Simulation summary

Within DFT (PBEsol), CaSbY in P4/nmm, #129 (at the lattice parameters of CaScSb) (remark: doubtful) is found to have a phonon-limited basal-plane resistivity at 300 K of 130.4 μΩ-cm, a phonon-limited resistivity along the c axis at 300 K of 207.0 μΩ-cm, an e-ph coupling constant of 0.968 and an average distance an electron travels between collisions at 300 K of 5.837 nm.

Within DFT (r2SCAN), Nb2Ta4Mo3 in P-3m1 (on the lattice of Nb2W4Mo3) is found to have a phonon-limited basal-plane resistivity at 300 K of 9.797 μΩ-cm, a phonon-limited resistivity along the c axis at 300 K of 11.14 μΩ-cm, an e-ph coupling constant of 0.547 and an average distance an electron travels between collisions at 300 K of 6.784 nm.

Within DFT (PBEsol), AuZr7 in P4/mmm, #123 (at the lattice parameters of Nb7Au) is found to have a phonon-limited basal-plane resistivity at 300 K of 38.54 μΩ-cm, a phonon-limited resistivity along the c axis at 300 K of 33.45 μΩ-cm, an e-ph coupling constant of 0.901 and an average distance an electron travels between collisions at 300 K of 2.545 nm.

Within DFT (r2SCAN), GaO2Pd in R-3m, #166 is found to have a phonon-limited basal-plane resistivity at 300 K of 3.820 μΩ-cm, a phonon-limited resistivity along the c axis at 300 K of 78.22 μΩ-cm, an e-ph coupling constant of 0.079 and an average distance an electron travels between collisions at 300 K of 45.56 nm.

Al2Ru5Ta2Ti in P4/mmm, #123 was studied in DFT (r2SCAN), where its phonon-limited basal-plane resistivity at 300 K equals 8.386 μΩ-cm, its e-ph coupling constant equals 0.210 and its average distance an electron travels between collisions at 300 K equals 26.09 nm.

MoNbTa4 in P3m1, #156 was studied in DFT (r2SCAN), where its phonon-limited basal-plane resistivity at 300 K equals 20.11 μΩ-cm, its phonon-limited resistivity along the c axis at 300 K equals 20.28 μΩ-cm, its e-ph coupling constant equals 0.771 and its average distance an electron travels between collisions at 300 K equals 3.752 nm.

La3O2S in P-3m1, #164 (at the lattice parameters of La3N2S) was studied in DFT (PBEsol), where its phonon-limited basal-plane resistivity at 300 K equals 34.63 μΩ-cm, its phonon-limited resistivity along the c axis at 300 K equals 23.50 μΩ-cm, its e-ph coupling constant equals 0.446 and its average distance an electron travels between collisions at 300 K equals 6.256 nm.

AgPd2Zn6 in P-62m, #189 was studied in DFT (PBEsol), where its phonon-limited basal-plane resistivity at 300 K equals 7.994 μΩ-cm, its phonon-limited resistivity along the c axis at 300 K equals 15.77 μΩ-cm, its e-ph coupling constant equals 0.413 and its average distance an electron travels between collisions at 300 K equals 11.33 nm.